First-principles data

Calculations on a sheet of TiSnS4 (+2% biaxial strain in its plane) with HSE06 yield a valence band maximum below the vacuum level of 7.14 eV. Calculations on a 2D form of Hf2Ti2S4TeSe3 (+0.75% uniaxial strain along a shortest lattice vector) with revPBE (remark: doubtful) yield a valence band maximum below the vacuum level of 5.35 eV. With PBEsol, we obtain for a 2D form of Bi2Sb2SeTe5 (remark: doubtful) a valence band maximum below the vacuum level of 5.17 eV. With PBEsol, we obtain for a sheet of Sn2SiS6 a valence band maximum below the vacuum level of 6.54 eV. With BLYP, we obtain for a 2D form of InSb3Te6 (remark: doubtful) a valence band maximum below the vacuum level of 4.68 eV. Calculations on a 2D form of ordered GeS0.5Se0.5 (+1% biaxial strain in its plane) with PBE (remark: doubtful) yield a valence band maximum below the vacuum level of 4.52 eV. With PBE+D3(BJ), we obtain for a 2D form of TlTeCl a valence band maximum below the vacuum level of 6.57 eV. With PBEsol, we obtain for a sheet of MgZnBr4 (on the lattice of MgCdBr4) a valence band maximum below the vacuum level of 7.28 eV. Calculations on a sheet of Ge4P2BrCl with r2SCAN (remark: doubtful) yield a valence band maximum below the vacuum level of 5.53 eV. With PBE, we obtain for a 2D form of ordered PbS0.5Se0.5 (+0.5% biaxial strain in its plane) (remark: doubtful) a valence band maximum below the vacuum level of 4.48 eV. Calculations on a 2D form of GeTaVS6 with LDA yield a valence band maximum below the vacuum level of 5.83 eV. With PBEsol, we obtain for a sheet of GeSe (+0.75% biaxial strain in its plane) a valence band maximum below the vacuum level of 4.43 eV. Calculations on a 2D form of SnSSe (+1.5% uniaxial strain in its plane, at right angles to a shortest lattice vector, other dimensions held) with r2SCAN (remark: doubtful) yield a valence band maximum below the vacuum level of 6.73 eV. With r2SCAN, we obtain for a sheet of Hf3Zr2S10 (+1% uniaxial strain along a shortest lattice vector) a valence band maximum below the vacuum level of 6.75 eV. With PBE, we obtain for a 2D form of ordered W0.5Mo0.5S2 a valence band maximum below the vacuum level of 5.81 eV. Calculations on a 2D form of zinc tin oxide ZnSn3O4 (on the lattice of CdSn3O4) with PBE (remark: doubtful) yield a valence band maximum below the vacuum level of 5.11 eV. Calculations on a 2D form of ordered WSe1.5Te0.5 (+1.6% biaxial strain in its plane) with PBE (remark: doubtful) yield a valence band maximum below the vacuum level of 4.84 eV. With r2SCAN, we obtain for a 2D form of ordered GaSe0.5S0.5 (-0.5% biaxial strain in its plane) (remark: doubtful) a valence band maximum below the vacuum level of 6.36 eV. With PBEsol, we obtain for a sheet of HfZrSe4 (+1.5% uniaxial strain along a shortest lattice vector) a valence band maximum below the vacuum level of 5.50 eV. With HSE06@PBE, we obtain for a 2D form of In2Ga4Se3S3 (+6% uniaxial strain along a shortest lattice vector, other dimensions held) (remark: doubtful) a valence band maximum below the vacuum level of 6.33 eV. With RPBE, we obtain for a 2D form of Hf3S5Se (+0.75% biaxial strain in its plane) a valence band maximum below the vacuum level of 6.30 eV. Calculations on a sheet of IrNbS4 with PBE yield a valence band maximum below the vacuum level of 5.08 eV. With LDA, we obtain for a 2D form of indium selenide InSe a valence band maximum below the vacuum level of 6.17 eV. With PBE, we obtain for a 2D form of tin telluride SnTe a valence band maximum below the vacuum level of 4.26 eV. With r2SCAN, we obtain for a 2D form of As2SeS2 a valence band maximum below the vacuum level of 5.98 eV. With HSE03, we obtain for a 2D form of tin selenide SnSe (+2% biaxial strain in its plane) (remark: doubtful: the k-points may have missed a band edge, or a crossing of bands) a valence band maximum below the vacuum level of 4.63 eV. With HSE06, we obtain for a 2D form of tin iodide SnI2 a valence band maximum below the vacuum level of 6.22 eV. Calculations on a sheet of Ga4N3Cl3 (+2% uniaxial strain along a shortest lattice vector) with PBE+D3(BJ) (remark: doubtful) yield a valence band maximum below the vacuum level of 6.59 eV. With PBE, we obtain for a 2D form of gallium sulfide GaS a valence band maximum below the vacuum level of 6.27 eV. Calculations on a 2D form of tin oxide SnO (+4% biaxial strain in its plane) with PBEsol yield a valence band maximum below the vacuum level of 5.26 eV. With HSE06@PBE, we obtain for a sheet of BiSbTe3 (remark: doubtful) a valence band maximum below the vacuum level of 5.42 eV. Calculations on a 2D form of MoSeTe with HSE06@PBE yield a valence band maximum below the vacuum level of 5.05 eV.